Computed values

Within DFT-r2SCAN, CsBaSr2Mg7Al9N16 [P1] is found to have an electronic dielectric permittivity εel (r2SCAN meta-GGA) of 4.85.
Hf3MoTe3O2F16 [C2] was studied in DFT-r2SCAN, where its electronic dielectric permittivity εel (r2SCAN meta-GGA) equals 3.16.
zinc pyroarsenate [C2/c] was studied in DFT-r2SCAN, where its electronic dielectric permittivity εel (r2SCAN meta-GGA) equals 3.37.
Within DFT-r2SCAN, SrAg2SiS4 [I222] is found to have an electronic dielectric permittivity εel (r2SCAN meta-GGA) of 5.84.
Within DFT-r2SCAN, KY2InSe4 [P2/m] is found to have an electronic dielectric permittivity εel (r2SCAN meta-GGA) of 6.75.
Within DFT-r2SCAN, Li2Ba2AgAsTe2 [P3m1] is found to have an electronic dielectric permittivity εel (r2SCAN meta-GGA) of 7.77.
Within DFT-r2SCAN, strontium orthovanadate [R-3m] is found to have an electronic dielectric permittivity εel (r2SCAN meta-GGA) of 3.59.
Na2HgTe [Fm-3m] was studied in DFT-r2SCAN, where its electronic dielectric permittivity εel (r2SCAN meta-GGA) equals 8.87.
Within DFT-r2SCAN, Ca2SF2 [P-3m1] is found to have an electronic dielectric permittivity εel (r2SCAN meta-GGA) of 3.17.
Ag2CdGeSeS3 [Pc] was studied in DFT-r2SCAN, where its electronic dielectric permittivity εel (r2SCAN meta-GGA) equals 6.69.
Tl3SbTe3 [P2_13] was studied in DFT-r2SCAN, where its electronic dielectric permittivity εel (r2SCAN meta-GGA) equals 13.87.
Within DFT-r2SCAN, AgGa5Se8 [P-4] is found to have an electronic dielectric permittivity εel (r2SCAN meta-GGA) of 7.72.